Formula; Symmetry; System; Functional; Remark; Result; expt.
Nb3CN2; P21; (110) surface, 8.8 Å film; r2SCAN+D3(BJ); -; density of states within about 0.2 eV of the Fermi level 0.465 states/eV per atom; -
CoNi; Pmmn; neutral Co vacancy (next to 4 Co and 8 Ni), 24-atom cell; rMS-RPBEl; -; "density of states within about 0.4 eV of the Fermi level 0.920 states/eV per atom; spin polarisation near the Fermi level -66.62 %; net spin moment of the cell 27.98 μB; largest spin moment on one atom 1.914 μB"; -
PdNiCuSn; Pmmm, No. 47; -; TASK; -; density of states within about 0.4 eV of the Fermi level 0.398 states/eV per atom; -
CsPbInBr₄Cl₂; C2, No. 5; -; DFT (PBEsol); -; "mean distance from Cl to its nearest neighbour 2.535 Å; mean distance from Br to its nearest neighbour 2.687 Å"; -
LaAg₅F₈; I4̄m2, No. 119; -; HSE06 hybrid DFT; -; "calculated widest gap near the Fermi level 2.794 eV; calculated gap between filled and empty levels 2.794 eV"; -
Zn₆Se₅Te; P3m1, No. 156; Cl(Se) center (site 1 of 5), 20% Cl substitution; HSE06 hybrid DFT; doubtful: the moment doesn't fit the electron count, so bands are partly filled on this k-mesh; "calculated gap between filled and empty levels 0.000 eV; net spin moment of the cell 0.778 μB; largest spin moment on one atom 0.254 μB"; -
RbK2SbBr6; R3; O substituting for Br (site 2 of 2), 1 in 18; DFT (PBEsol); -; "mean distance from the doped site to its nearest neighbour 1.864 Å; change in volume per atom -2.057 %"; -
TiSnPt₂Se₈; Cm, No. 8; atomically thin sheet, 1L nanosheet; r2SCAN meta-GGA; -; ionization potential 5.6 eV; -
Ti₂MoGe₆; C222, No. 21; Nb(Ti) center, 1 out of 8; r2SCAN meta-GGA; -; "lattice constant a 4.895 Å; lattice constant b 8.501 Å; lattice constant c 6.711 Å; mean distance from the doped site to its 10 nearest neighbours 2.777 Å; change in volume per atom 0.264 %"; -
LaAg2Zn; R-3m; (11-20) surface, 6.9 Å film; HSE06 hybrid DFT; -; density of states within about 0.2 eV of the Fermi level 0.612 states/eV per atom; -
chalcopyrite-type ZGP; -; Si(P) center, 1 out of 16; r2SCAN meta-GGA; doubtful; "net spin moment of the cell 0.220 μB; largest spin moment on one atom 0.055 μB"; -
NbPd₂(110); I4/mmm, No. 139; 7.1 Å thick film; HSE06 hybrid DFT; -; work function 4.6 eV; -
NpRh₂Ge₂(100); I4/mmm, No. 139; 4.0 Å thick film; r2SCAN meta-GGA; -; surface energy 1.5 J/m²; -
Hf₂PtSe₄TeS; Cm, No. 8; -; vdW-DF3-opt2; -; volume 24 Å³ per atom; -
TaCoSi; F-43m; Nb substituting for Ta, 1 in 8; DFT (PBEsol); -; substitution energy 0.0 eV; -
UOs₂(101̄0); P6₃/mmc, No. 194; 9.3 Å thick film; r2SCAN meta-GGA; -; calculated band gap 0.0 eV; -
Ba₃Au₂Ge₄; -; (001) thin film, ~9 Å thick, indexed on the ordered crystal's axes, outermost Ba replaced by La; DFT (PBEsol); -; "mean distance to the nearest neighbour 2.768 Å; height between the outermost atoms 6.344 Å; distance from a replaced site to the nearest atom of the rest of the film 3.165 Å"; -
Hf2Pt2S3Se5; Cm; sheet, 2 layers; MGGAC; -; calculated band gap 1.1 eV; -
disodium hexafluorozirconate; P3̄1m, No. 162; Zrᵢ (q = 0) center, 27-site supercell, all Δμ = 0 relative to the elemental phases; MACE-MPA-0 (machine-learned potential); -; defect formation energy 4.1 eV; -
AuSn₃; C2, No. 5; Sn(Au) (q = 0) center, supercell of 32 atoms, under tin-rich conditions; DFT (PBEsol); -; defect formation energy 0.2 eV; -
SrRhSn(100); P4/nmm, No. 129; 6.7 Å thick film; DFT (PBEsol); -; surface energy 0.8 J/m²; -
Ta4Ru; I4/m; (100) surface, 10.8 Å film; r2SCAN meta-GGA; -; surface energy 2.9 J/m²; -
GeCu₂O₄; C2/c, No. 15; Zn(Ge) center, 1 out of 4; r2SCAN meta-GGA; -; "lattice constant a 7.839 Å; lattice constant b 7.822 Å; lattice constant c 6.321 Å; mean distance from the doped site to its 4 nearest neighbours 1.955 Å; change in volume per atom 0.234 %"; -
V₂MoCo; Fm3̄m, No. 225; -; r2SCAN meta-GGA; -; lattice constant a 5.940 Å; -
RuIrPd; P3m1; -; DFT-LDA; -; density of states within about 0.2 eV of the Fermi level 1.079 states/eV per atom; -
GdP₅(001); P2₁/m, No. 11; 15.5 Å thick film; DFT (PBEsol); doubtful: the cells may differ in a second way, such as a distortion that only some of them made, so their differences needn't come from the stated change; "distance between the film's outermost nuclei 15.88 Å; shortest distance between two atoms 2.071 Å"; -
Sc3AgAl3Ge2; P-62m; (10-10) surface, 5.8 Å film; DFT (PBEsol); -; density of states within about 0.2 eV of the Fermi level 0.320 states/eV per atom; -
Pb₂CdSTe₂(112̄0); P3̄m1, No. 164; 13.0 Å thick film; r2SCAN+rVV10; doubtful: the cells may differ in a second way, such as a distortion that only some of them made, so their differences needn't come from the stated change; ionization potential 5.1 eV; -
W3GaAl3Ge2; C2; In substituting for Al (next to 3 Ga, 2 Ge and 5 W), 1 in 9; HSE06 hybrid DFT; -; density of states within about 0.4 eV of the Fermi level 0.238 states/eV per atom; -
HfNi₃Zn₂(101̄0); P3̄m1, No. 164; 7.2 Å thick film; DFT (PBEsol); -; density of states within about 0.2 eV of the Fermi level 0.661 states/eV per atom; -
barium orthostannate; Ama2, No. 40; -; SevenNet-0 (machine-learned potential); -; energy of formation -2.3 eV per atom; -
GeO2; Ibam; -; DFT (PBEsol); -; energy of formation -1.6 eV per atom; GeO2 (phase not stated): formation enthalpy = -580 kJ/mol (298 K)